Computed values

According to DFT (r2SCAN), trigonal Hf15Ti16CoAl16 intermetallic [P-3m1] has a net magnetic moment μ of 0.00 Bohr magnetons per atom.
At the hybrid DFT (HSE06) level, tetragonal bismuth platinum oxide (BiPt2O4) [I4_1/a] shows a computed band gap of 0.00 eV.
At the r2SCAN+rVV10 level, orthorhombic Cu2SiTe2Se(112) [Imm2] shows a surface formation energy of 0.47 J/m2.
At the an optimally tuned hybrid (PBE-based) level, MgBe2Te3 [Cmc21] shows a tuned short-range exact-exchange admixture of 41.0 % and a spread of the WF selected for tuning of 2.75 Å².
At the r2SCAN+rVV10 level, the (211) surface of cubic hafnium rhodium carbide (HfRh3C) [Pm-3m] shows a surface formation energy of 1.53 J/m2.
According to DFT (r2SCAN), hexagonal erbium copper aluminum germanide (Er3CuAl3Ge2) [P-62m] has a crystal density of 7.69 g/cm³, an energy relative to competing phases of -38 meV/atom and a N(EF) of 0.36 per eV per atom.
At the r2SCAN, against HSE06's band edges level, the point defect Nb(W) in monoclinic cesium lanthanum double tungstate (CsLaW2O8) [C2/c] shows a depth of the donor charge transition level from the CBM of 3.96 eV, a depth ΔE of the deepest defect level from the closer of Ec and Ev of 1.30 eV, an acceptor ionization energy ΔEA from the valence band edge of 1.30 eV, a classical energy barrier to non-radiative capture at the defect of 2.93 eV and an acceptor-related emission peak energy of 3.24 eV.
According to r2SCAN+rVV10, orthorhombic Sr3Ir intermetallic [Pnma] has a crystal density of 5.43 g/cm³, an energy relative to competing phases of 43 meV/atom, a cohesion energy of 3.49 eV/atom and a N(EF) of 0.54 per eV per atom.
According to DFT (r2SCAN), hexagonal ErMn6Sn6 intermetallic [P6/mmm] has a formation energy per atom of -0.18 eV/atom.
At the the study of a defect (r2SCAN, against HSE06's band edges) level, the point defect O(i) in tetragonal Ga4GeSb2Se [I-42m] shows a defect formation energy E_f (EF at midgap, most favorable chemical potentials) of 1.77 eV and an energy to form the interstitial from its elemental reservoir at a mid-gap Fermi level of -1.75 eV.
According to r2SCAN+rVV10, Cr3Si-type Mo3Sn(210) has a surface formation energy of 2.69 J/m2.
According to rev-vdW-DF2, rhombohedral NbSeS [R3m] has a formation energy per atom of -1.00 eV/atom.
According to the study of adsorption in HSE06+D4 (starting from r2SCAN's structures), the (001) surface of tetragonal potassium neptunium oxide (K2NpO4) [I4/mmm] has a HSE06-D4 Ead of H of -0.17 eV.
At the DFT (r2SCAN) level, orthorhombic yttrium copper silicide (YCu5Si3) [Pnma] shows a cell volume per atom of 14.0 A^3/atom.
According to r2SCAN, against HSE06's band edges, the point defect Cr(Ti) in monoclinic barium pentatitanate (BaTi5O11) [P2_1/c] has a depth of the donor charge transition level from the CBM of 2.35 eV, an acceptor ionization energy ΔEA from the valence band edge of 2.33 eV and a depth ΔE of the deepest defect level from the closer of Ec and Ev of 1.96 eV.
At the r2SCAN+rVV10 level, the (01-13) surface of Zr2CoCuGe2 [P3m1] (no spin) shows a surface formation energy of 2.21 J/m2.
According to DFT-PBEsol, the neutral point defect V(O) in hexagonal barium lanthanum iridium oxide (Ba3LaIr2O9) [P6_3/mmc] (O-rich regime) has a formation enthalpy of 3.08 eV.
At the r2SCAN+rVV10 level, the (10-2) surface of monoclinic copper vanadium telluride (CuV2Te4) [Pm] shows a surface formation energy of 0.56 J/m2.
According to DFT (r2SCAN), the (013) surface of TiRhAs [Pnma] has a surface formation energy of 1.72 J/m2.
According to evGW0 from r2SCAN, silicon (Si) has an Eg^dir (evGW₀) of 3.46 eV. Experiment gives it a smallest direct gap of 3.48 eV.
According to r2SCAN, with a core hole, monoclinic Ag2Al2Te3Se [C2] (element: Al) has an average Al 2p3/2 binding energy (core-hole method) of 73.52 eV and a range of Al 2p3/2 core-level binding energies across sites of 0.00 eV.
According to the study of a defect (r2SCAN+rVV10, against HSE06's band edges), the point defect Li(i) in trigonal platinum disulfide (PtS2) [P-3m1] has a defect formation energy E_f (EF at midgap, most favorable chemical potentials) of 0.54 eV and an energy to form the interstitial from its elemental reservoir at a mid-gap Fermi level of -1.58 eV.
According to DFT (r2SCAN), rhombohedral scandium oxide (Sc16O15) [R-3m] has an elongation of the equilibrium crystal shape of 1, a flatness of the Wulff polyhedron of 1, a Wulff-shape surface energy Σγ_hkl A_hkl/ΣA_hkl of 1.201 J/m2, an E_form (5 nm NP) of -2.916 eV/atom and a sphericity of the equilibrium crystal shape of 0.94.
According to DFT-PBEsol, Fe at infinite dilution in rhombohedral titanium aluminum carbide (Ti5Al2C3) [R-3m] has an Al-site substitutional solution enthalpy of Fe of 1.39 eV, a solution energy of Fe on the Al site at saturation of 1.99 eV and a misfit volume of substitutional iron on the aluminum sublattice of -3.4 Å^3.
At the DFT (r2SCAN) level, monoclinic calcium vanadium oxide (CaV3O8) [P2_1/m] shows a max. atomic moment of 0.58 Bohr magnetons, a saturation magnetization of 0.00 T and an energy of the lowest non-ferromagnetic order relative to the ferromagnetic state of -3 meV per magnetic atom.
At the DFT (r2SCAN) level, monoclinic barium chromium nitride (Ba5CrN5) [C2/m] shows a shear modulus of 18 GPa and a Young modulus of 46 GPa.
According to hybrid DFT (HSE06), PbZrO3 [Pbam] has a net magnetic moment μ of 0.00 Bohr magnetons per atom.
According to DFT (r2SCAN), naldrettite (Pd2Sb) has a computed band gap of 0.00 eV.
At the DFT (r2SCAN) level, Pt4BeZn3 [P4/mmm] shows a bulk modulus B0 of 205 GPa.
According to DFT (r2SCAN), the (111) surface of Au2TiAl [Fm-3m] has a work function Φ of 4.63 eV.
According to r2SCAN+rVV10, pyrite-type rhodium ditelluride(201) has a surface formation energy of 0.79 J/m2.
At the DFT (r2SCAN) level, rhombohedral lanthanum gallate(10-14) (remark: on (10−14), O next to Ga and La, H to O) shows a dissociative chemisorption energy of H2O with fragments on neighbouring sites at the r²SCAN level of -1.56 eV.